Calculated properties

bare Cu2O(111), C atom (in C4H10AlO; bonded to 3 H and C, and to Cu of the surface) of reacted AlMe2(OiPr) (split into C4H10AlO (on Cu and O) and CH3 (on O)), coverage 0.81 per nm² by r2SCAN+rVV10 (remark: another termination may be more stable; the surface is metastable, as it has a lower form; includes a rearrangement of the slab; other products may be lower) => distance from C to its nearest bonded H neighbour 1.09 angstrom, maximum bond distance r$_{max}$(C–H) 1.12 angstrom, bond distance R(C–C) 1.54 angstrom, C–Cu bond length to the surface 2.20 angstrom, perpendicular height above the outermost heavy atom of the adsorbate-free substrate 1.6 angstrom
uncovered (111) face of iridium, C atom (in C2H6N; bonded to 3 H and N; one of 2 alike) of the adsorbed product of the step Ta(NMe2)5 → Ta(NMe2)4* + NMe2*, at a coverage of 0.98/nm² by r2SCAN+rVV10 (remark: the product may have lower forms) => distance from C to its nearest bonded H neighbour 1.09 angstrom, maximum bond distance r$_{max}$(C–H) 1.11 angstrom, d(C–N) 1.44 angstrom, perpendicular height above the outermost heavy atom of the adsorbate-free substrate 2.8 angstrom
($\bar{1}$11)-oriented monoclinic HfO$_{2}$ after surface hydroxylation (2.3 × 10¹⁴ terminal and 2.3 × 10¹⁴ bridging OH groups/cm²), C atom (bonded to 3 H and N; one of 2 alike) of intact adsorbed SiH3(NMe2), at a coverage of 0.76/nm² by r2SCAN+rVV10 => distance from C to its nearest bonded H neighbour 1.09 angstrom, maximum bond distance r$_{max}$(C–H) 1.10 angstrom, d(C–N) 1.48 angstrom, perpendicular height above the outermost heavy atom of the adsorbate-free substrate 1.2 angstrom
bare Pt(111), C atom (bonded to 3 H and C; C-C 1.49 Å) of intact adsorbed acetylacetone (enol), coverage 0.94 per nm² by r2SCAN+rVV10 => distance from C to its nearest bonded H neighbour 1.09 angstrom, maximum bond distance r$_{max}$(C–H) 1.10 angstrom, perpendicular height above the outermost heavy atom of the adsorbate-free substrate 3.2 angstrom
a-Ta$_{2}$O$_{5}$ with OH coverage of 4.7 nm⁻², C atom (in C6H18N3Ta; bonded to 3 H and N; one of 6 alike) of the adsorbed product of the step O-H* + O-Ta(NMe2)4* → (O)2Ta(NMe2)3* + HNMe2 (earlier: Ta(NMe2)5 binds at O-H and loses NMe2 as HNMe2), at a coverage of 0.79/nm² by r2SCAN+rVV10 (remark: one small patch, and a learned potential made the glass; the surface is metastable, as it has a lower form; the product may have lower forms) => distance from C to its nearest bonded H neighbour 1.09 angstrom, maximum bond distance r$_{max}$(C–H) 1.10 angstrom, d(C–N) 1.45 angstrom, perpendicular height above the outermost heavy atom of the adsorbate-free substrate 0.1 angstrom
uncovered (110) face of molybdenum, C atom (bonded to 3 H and C; one of 8 alike) of intact adsorbed Hf(OiPr)4, at a coverage of 0.65/nm² by r2SCAN+rVV10 => distance from C to its nearest bonded H neighbour 1.09 angstrom, maximum bond distance r$_{max}$(C–H) 1.10 angstrom, bond distance R(C–C) 1.51 angstrom, perpendicular height above the outermost heavy atom of the adsorbate-free substrate 3.6 angstrom
α-cristobalite SiO2(101) with 4.9 F per nm², C atom (bonded to 3 H and N; C-N 1.45 Å; one of 3 alike) of intact adsorbed Hf(NEtMe)4, coverage 0.61 per nm² by r2SCAN+rVV10 => distance from C to its nearest bonded H neighbour 1.09 angstrom, maximum bond distance r$_{max}$(C–H) 1.10 angstrom, perpendicular height above the outermost heavy atom of the adsorbate-free substrate 1.4 angstrom
uncovered (110) face of tungsten, C atom (bonded to 3 H and Pt, and to W of the surface) of intact adsorbed Pt(MeCp)Me3, at a coverage of 0.88/nm² by r2SCAN+rVV10 (remark: partly dissociated, with a bond stretched by over 18%; at best metastable, as a reacted form is lower) => distance from C to its nearest bonded H neighbour 1.09 angstrom, maximum bond distance r$_{max}$(C–H) 1.16 angstrom, d(C–Pt) 2.10 angstrom, C–W bond length to the surface 2.45 angstrom, perpendicular height above the outermost heavy atom of the adsorbate-free substrate 2.6 angstrom
uncovered (111) face of aluminum, C atom (in C2H5; bonded to 3 H and C; one of 2 alike) of the adsorbed product of the step ZnEt* → Zn* + Et* (earlier: ZnEt2 dissociates at its bond to Et), at a coverage of 0.91/nm² by r2SCAN+rVV10 (remark: the product may have lower forms) => distance from C to its nearest bonded H neighbour 1.09 angstrom, maximum bond distance r$_{max}$(C–H) 1.10 angstrom, bond distance R(C–C) 1.53 angstrom, perpendicular height above the outermost heavy atom of the adsorbate-free substrate 3.3 angstrom
OH-terminated m-ZrO$_{2}$(001) (7.5 bridging OH nm⁻²), C atom (in C6H18HfN3; bonded to 3 H and N; one of 6 alike) of the adsorbed product of the step O-H* + Hf(NMe2)4 → O-Hf(NMe2)3* + HNMe2, at a coverage of 0.93/nm² by r2SCAN+rVV10 (remark: the product may have lower forms) => distance from C to its nearest bonded H neighbour 1.09 angstrom, maximum bond distance r$_{max}$(C–H) 1.10 angstrom, d(C–N) 1.45 angstrom, perpendicular height above the outermost heavy atom of the adsorbate-free substrate 3.9 angstrom
AlN(0001) with 0.75 F per top-layer Al atom, C atom (bonded to 2 H, C and Zn, and to Al of the surface; C-C 1.57 Å, C-Zn 1.96 Å, C-surface Al 2.20 Å) of intact adsorbed ZnEt2, at a coverage of 1.00/nm² by r2SCAN+rVV10 (remark: the slab has an unscreened polarization field; at best metastable, as a reacted form is lower; a bond of the surface opens) => distance from C to its nearest bonded H neighbour 1.09 angstrom, maximum bond distance r$_{max}$(C–H) 1.10 angstrom, perpendicular height above the outermost heavy atom of the adsorbate-free substrate 0.4 angstrom
bare (100) face of MgO, C atom (in a molecule with no bond to the surface; bonded to 3 H and Si; one of 6 alike) of intact adsorbed SiMe3(NHSiMe3), at a coverage of 0.71/nm² by r2SCAN+rVV10 => distance from C to its nearest bonded H neighbour 1.09 angstrom, maximum bond distance r$_{max}$(C–H) 1.10 angstrom, d(C–Si) 1.87 angstrom, perpendicular height above the outermost heavy atom of the adsorbate-free substrate 3.1 angstrom
bare Ge(100), with buckled dimers (p(2×2)), C atom (in C4H10N; bonded to 2 H, N and C; one of 2 alike) of the adsorbed product of the step SiH2(NEt2)2 → SiH2(NEt2)* + NEt2*, coverage 0.78 per nm² by r2SCAN+rVV10 (remark: the product may have lower forms) => distance from C to its nearest bonded H neighbour 1.09 angstrom, maximum bond distance r$_{max}$(C–H) 1.10 angstrom, d(C–N) 1.46 angstrom, bond distance R(C–C) 1.53 angstrom, perpendicular height above the outermost heavy atom of the adsorbate-free substrate 1.7 angstrom